Crystal	Symmetry	Case	Functional	Remark	Result
antipolar o-Hf0.5Zr0.5O2 (Pbca) with Ti substituted at 12.5% of the cation sites	-	on a (001) polar-phase template at +2% epitaxial strain, in its own energetically favored orientation, one Hf14Zr14Ti4O64 quasirandom configuration	r2SCAN+rVV10	-	mean Ti charge state from Bader partitioning, positive for electron loss 2.35 e; mean Hf charge state from Bader partitioning, positive for electron loss 2.73 e; mean Zr charge state from Bader partitioning, positive for electron loss 2.69 e; mean O charge state from Bader partitioning, positive for electron loss -1.33 e
TiSi2	Fddd	free-standing 1.24 nm thick (010) film, with a the shortest axis and c the longest, 18 atomic layers, both faces Si-terminated and cut 0.72 Å above the next Ti layer, with 4.9 N atoms/nm² adsorbed in an ordered layer on the top face, 300 K, current along [100]	PBEsol on rescaled r2SCAN geometries	not checked against measurements; partly reconstructed from the ideal cut	ballistic conductance per unit width 6.93 G₀/nm; ballistic electrical conductance divided by cross-section area 0.437 ×10¹⁵ S/m²; ballistic conductance per unit area normalised by its bulk value 0.650; CRTA conductivity divided by the bulk value at identical τ 0.432; ballistic conductance normalised by that of the bare film for the same transport direction 0.740
iodine-doped cubic-phase ZnS (F-43m) (I on 3.12% of S sites, 8.0×10²⁰ I atoms per cm³)	-	neutral dopants arranged periodically, fixed undoped r2SCAN cell, without spin-orbit interaction	HSE06 on r2SCAN geometries	not checked against measurements	ΔE_V on doping (host-core aligned) -0.029 eV; spectral weight P_Km(k) of the valence band edge state 98 %; I character of the VBM 2.6 %; CBM energy of the doped crystal relative to the pristine CBM, after alignment at the host cores -0.120 eV; spectral weight P_Km(k) of the conduction band edge state 94 %; I contribution to the conduction band minimum 0.7 %
hexagonal aluminum nitride (AlN)	No. 186	C_Al at a c-type screw threading dislocation, [0001] Burgers vector, [0001] line, energetically preferred core among those found, defect–defect distance along the line 10.0 Å	dielectric-dependent r2SCAN hybrid on r2SCAN geometries	the same calculation in r2SCAN missed its lab check in Si	defect–dislocation binding energy for q = +1, positive for attraction 6.00 eV
H-covered Si(001)-2×1	-	band of the Ge-B stretch of BH2 bonded to Ge and Si (mixed with the twist of BH2 bonded to Ge and Si; one mode per cell) at the reacting site after the step BH3(g) + H* → BH2* + H2(g) (at a surface Ge atom next to Si), 2.4 nm² cell	r2SCAN+rVV10	the product may have lower forms	harmonic vibrational wavenumber ν̃ 632 cm^-1
HfZrO4	Pc	Cr on Hf's site, net spin 2 μB at charge 0 and 3 μB at charge -1	DD-r2SCAN	the host also self-traps holes; such barriers missed their lab check, and real ones can be far lower	classical hole-capture energy barrier from the crossing of the configuration-coordinate curves, initial charge -1 0.12 eV; Marcus barrier for valence-band hole capture by the -1 charge state 0.05 eV
a-HfO2 (6.7 OH/nm²)	-	band of the O-H stretch of OH bonded to Hf (one mode per cell) at the reacting site before the step O-H* + HfCl4 → O-HfCl3* + HCl, 1.2 nm² surface cell	rev-vdW-DF2	such values missed their lab check in r2SCAN+rVV10; one small patch, and a learned potential made the glass	harmonic vibrational wavenumber ν̃ 3722 cm^-1
reactant complex of the gas-phase reaction MoH2Cp2 + SiF(OH)(OSiH3)2 → MoH(OSiF(OSiH3)2)Cp2 + H2	-	singlet; second reactant: a molecular model of a silanol beside a fluoride; surface modeled: silica	ωB97X-D3(BJ)	-	H–H distance (bond formed in the reaction) 1.90 Å; bond order (Mayer) of the H-H bond created by the reaction 0.00